Simulation summary

Pt(PF3)2 adsorbed on the Pt (111) facet; rev-vdW-DF2 (remark: some starts fell apart, so it may be short-lived); total net Bader charge summed over the adsorbate atoms: 0.21 e; change in work function due to adsorption of one adsorbate per 1.29 nm²: -0.37 eV; top harmonic vibrational frequency of the adsorbed species: 870 1/cm
4H-silicon carbide, O_C–N_C pair, both defect sites at hexagonal (h) C positions, net magnetization 0 μB in charge state +3 and 1 μB in charge state +2; r2SCAN (remark: the pair isn't bound at some charges; such barriers missed their lab check, and real ones can be far lower); hole capture barrier Eb (classical, CCD, initial charge state q = +2): 0.01 eV
clean silicon (111)-2×2 with adatoms, band of the Si-B stretch of BH2 bonded to Si (one mode per cell) at the reacting site after the step BH3(g) → BH2* + H* (at an adatom and the nearest rest atom (bare Si and bare Si)), lateral cell size 1.5 nm²; rev-vdW-DF2 (remark: the product may have lower forms); bond length averaged over the stretching bonds: 1.981 Å
a-In-Zn-O (cation ratio In:Zn = 1:2), Zn atom (neighbours O at 1.92, 1.95 and 1.99 Å; H at 1.63 Å; nearest metal Zn at 2.80 Å; 1.63 Å from the defect) at an O vacancy holding one H (charge -1; as H on metal; the missing O was bonded to 4 Zn; nearest metals Zn at 1.8 Å, Zn at 1.8 Å, Zn at 2.0 Å, Zn at 2.1 Å and Zn at 2.9 Å); r2SCAN ΔSCF (remark: not checked against measurements; a learned potential made the glass; it may ionize in a larger cell; metals trap two of the electrons, and in HSE06 such forms are almost never as stable as charge +1; without the cell's charged background, about 0.2 eV higher per unit of positive charge); XPS chemical shift ΔEb of the Zn 2p level relative to its mean in the defect-free film: 0.11 eV
5-atom Sn cluster on a free-standing MoS2 monolayer with 1/16 of the top-layer S atoms removed, no chemical reaction with the support; rev-vdW-DF2 (remark: the same calculation in r2SCAN+rVV10 missed its lab check; the flat form isn't level); heaped or upright form energy, taken relative to the flat-lying form: -0.59 eV
a-In-Ga-O (cation ratio In:Ga = 1:5), O atom (bonded to 1 In and 2 Ga; 2.64 Å from the defect) at an O vacancy with one H 2.8 Å away (charge -1; as H on metal; the missing O was bonded to 3 Ga; the metals nearest to the vacant site are Ga at 1.5 Å, Ga at 1.7 Å, Ga at 2.2 Å, Ga at 3.2 Å and Ga at 3.3 Å); LAK on r2SCAN geometries (remark: such values missed their lab check; a learned potential made the glass; metals trap two of the electrons, and in HSE06 such forms are almost never as stable as charge +1); ¹⁷O QCC (C_Q): 4.23 MHz
adsorbed SiH2Cl2 on a bare monoclinic ZrO2 (001) surface, not dissociated, surface concentration 0.93E14 cm-2; r2SCAN+rVV10 (remark: the surface is metastable, as it has a lower form; at best metastable, as a reacted form is lower in r2SCAN+rVV10; a bond of the surface opens); surface preparation energy (distortion to the adsorption geometry): 1.96 eV; ΔE_def of the adsorbate: 3.48 eV; adsorbate-slab interaction energy, excluding deformation energies: -7.75 eV; ΔEc,nl on adsorption (nonlocal dispersion term): -0.46 eV; ΔZPE_ads: 0.06 eV; top harmonic vibrational wavenumber of the adsorbate: 2308 1/cm
additional palladium atom in the amorphous WSi2 matrix, geometry-optimized from the largest cavities, site average; PBEsol on r2SCAN geometries (remark: not checked against measurements; a learned potential made the glass); solution energy with respect to elemental bulk Pd: -1.25 eV
entrance-channel complex of the gas-phase Ta(OH)3Br2 + H2O → Ta(OH)4Br + HBr protolysis, singlet spin state; ωB97M-V//ωB97X-D3(BJ) (remark: not checked against measurements); H_rel (298 K, separated reactants as zero): -68.4 kJ mol⁻¹
α-Ga2O3 (R-3c) doped with Nb on 6.25% of the Ga sites (2.6×10²¹ cm⁻³), periodic charge-neutral doping, pristine r2SCAN lattice constants, SOC not included; r2SCAN (remark: not checked against measurements; dopant states pin the Fermi level, so the carrier count is an estimate); impurity scattering potential for electrons (rms matrix element times cell volume) at q = 0.86 Å⁻¹ and 1.91 eV from the conduction band edge: 16 eV Å³
α-quartz SiO2(0001) (9.7 geminal silanols per nm²) with 9.7 OH per nm² replaced by Cl, one impact of a neutral 50 eV Ar atom, normal incidence, aimed 0.1 Å from the highest Si atom, on a line passing 1.31 Å from an Cl 1.5 Å above the top and 0.10 Å from an Si at the top, slab at 0 K; RPBE on r2SCAN geometries (remark: not checked against measurements; one trajectory, not a mean); E(relaxed slab) + E(departed species at rest) − E(initial slab) − E(free projectile): 8.05 eV
GaAs(110) clean surface, reaction Zn(CH3)2(g) → ZnCH3* + CH3* (dissociative adsorption; ZnCH3 goes to the As atom and CH3 to the Ga atom) at two top atoms that face each other across a trough (bare Ga and bare As), 1.35 nm² slab cell; r2SCAN+rVV10 (remark: this method missed its lab check on barriers); activation barrier from the adsorbed state: 0.04 eV; ETS − E(separated reactants): -0.68 eV; activation energy for the back reaction: 0.25 eV; overall barrier height, largest energy difference between any state and a later, higher one: 0.04 eV